PBEsol gives Fe2Co3PtNi2 in Pmmm (-3% biaxial strain in the (001) plane, other dimensions held) a DOS within ~0.2 eV of E_F of 0.852 states/eV per atom, a spin polarisation near the Fermi level of -40.10 %, a largest atomic spin magnetic moment of 2.640 μB, an E(ε) − E(0) of 34.96 meV/atom and a mean biaxial stress (tension positive) of -17.60 GPa.

PBEsol predicts that monoclinic Sn3HfO8 in P2/m, no. 10 (with the lattice vectors of HfTi3O8) has an average nearest-neighbor distance ⟨d_NN⟩ of 2.005 Å and a mean bond length between the Sn site and its 6 nearest neighbours of 2.006 Å.

PBE+D3(BJ) gives cubic AgTe in F-43m, no. 216 a calculated E_gap of 0.00 eV. Experiment gives AgTe (orthorhombic, Pnma) a band gap of 0.73 eV.

PBE+D3(BJ) gives hexagonal YPSe2Te2 in P-6m2, no. 187 a cell volume per atom of 26.2 Å³ per atom.

PBEsol predicts that a free-standing 2D crystal of TaSeS (remark: doubtful: it includes the strain energy of another functional's geometry) has a formation enthalpy of -0.96 eV per atom.

PET-MAD-S 1.6 (machine-learned potential) gives trigonal ordered Ga1.5Al0.5AsBi in P3m1, no. 156 a single-crystal elastic constant C44 of 25.93 GPa, a VRH Poisson's ratio of 0.256, an aggregate compressional wave velocity V_P of 3.896 km s⁻¹, a transverse acoustic velocity v_T in polycrystalline form of 2.231 km s⁻¹ and an elastic-constant Debye temperature T_D of 245.0 K.

PET-OMat-S (machine-learned potential) gives Ta2Zr3Al in R32 a lowest zone-center optical phonon frequency (negative if imaginary) of 39.29 cm^-1.

SCAN gives Sn3S2Se in P-3m1 a calculated E_gap of 0.00 eV.

SevenNet-0 (machine-learned potential) predicts that hexagonal CoMnZr12Te4 in P-62m, no. 189 has an isotropic shear modulus μ (Hill approximation) of 28.69 GPa, a VRH Young's modulus of 78.49 GPa, a single-crystal elastic constant C11 of 136.3 GPa, a single-crystal elastic constant C12 of 90.69 GPa, a single-crystal elastic constant C13 of 76.68 GPa and a single-crystal elastic constant C33 of 132.1 GPa.

LDA predicts that fcc Ni has a DOS within ~0.2 eV of E_F of 1.637 states/eV per atom, an average electron speed at the Fermi level of 2.915 10⁵ m/s, a spin polarisation near the Fermi level of -78.04 %, an isotropic shear modulus μ (Hill approximation) of 113.9 GPa, a VRH Young's modulus of 298.3 GPa and a single-crystal elastic constant C11 of 352.4 GPa. In the lab, it shows a shear modulus of 80 GPa, a Young's modulus of 200 GPa (annealed) and a C11 of 246.5 GPa (single crystal, 293 K, adiabatic).

LAK predicts that a sheet of WMoSe4 (+3.6% uniaxial strain in its plane, at right angles to a shortest lattice vector, other dimensions held) has a calculated minimum vertical band gap of 1.563 eV.

PET-OMAD-S (machine-learned potential) predicts that Cu2AlGaS4 in I-4 (-3% biaxial strain in the (001) plane) has an E(ε) − E(0) of 9.519 meV/atom and a mean biaxial stress (tension positive) of -2.855 GPa.

PBEsol predicts that hexagonal Fe3N in P6_322, no. 182 (under biaxial strain of -1% in the (11-20) plane) has a net magnetization of 1.44 μB per atom. In experiments on unstrained Fe3N (ε, P6322), the saturation moment per atom is 1.49 μB (298 K).

GFN1-xTB (tight binding) predicts that monoclinic ZrSi2N4 in Pm, no. 6 (-3.6% uniaxial deformation along [010], cell otherwise fixed) has an E(ε) − E(0) of 11.04 meV/atom and a tension-positive uniaxial stress of -10.23 GPa.

PBEsol predicts that rhombohedral TiBaO3 (under uniaxial strain of +3% in the [0001] direction) (remark: doubtful) has a harmonic mean of the directional hole effective masses of 1.210 m_0.

SCAN gives tetragonal PbRbI2Br in P4/mmm, no. 123 (pressure: 2 GPa) a calculated E_gap of 1.21 eV.

LDA predicts that Hf2ZrNbO8 in Pmm2 (+1.2% biaxial strain in the (010) plane) (remark: doubtful) has a DOS within ~0.4 eV of E_F of 0.251 states/eV per atom.

PBE gives tetragonal AlBN2 in P-4m2, no. 115 a calculated E_gap of 3.08 eV.

vdW-DF-cx gives rhombohedral AlFeLa2O6 in R-3, no. 148 (under biaxial strain of +1.5% in the (0001) plane) a largest atomic spin magnetic moment of 3.835 μB.

SevenNet-0 (machine-learned potential) predicts that trigonal Al2ScLaO6 in P-3m1, no. 164 (remark: without LO-TO splitting) has a maximum zone-center phonon frequency (no LO-TO splitting) of 829 cm^-1.

r²SCAN predicts that tetragonal TaP in I4_1md, no. 109 has a calculated density of 11.17 g cm⁻³, an average nearest-neighbor distance ⟨d_NN⟩ of 2.526 Å, a cell length a of 3.323 Å, a lattice parameter c of 11.41 Å and a minimum nearest-neighbour distance for Ta of 2.526 Å. Experiment gives TaP (I41md) a density of 11.143 g/cm³ (X-ray) and a = 3.318, c = 11.347 Å (body-centered tetragonal).

r²SCAN predicts that rhombohedral Na2HCl in R-3m, no. 166 (-2.4% biaxial strain in (0001), no Poisson relaxation) has an E(ε) − E(0) of 5.797 meV/atom and a mean biaxial stress (tension positive) of -1.649 GPa.

GFN1-xTB (tight binding) predicts that rhombohedral ordered InP0.5As0.5 in R3m, no. 160 has a cell volume per atom of 27.2 Å³ per atom.

PBE0 predicts that trigonal Ga2InYO6 in P-3m1, no. 164 (with the lattice vectors of ScInGa2O6) has a calculated minimum vertical band gap of 5.030 eV.